First-principles data

| Formula | Symmetry | Method | Orbital contribution to the Fe magnetic moment with spins oriented along the a axis [Bohr magnetons] |
|---|---|---|---|
| Cs2KFeF6 | Fm-3m | r2SCAN + SOC | 0.009 |